First-principles data

When HfW2N2 (Immm) is calculated with HISS+SOC, the theoretical electronic band gap is 0.00 eV.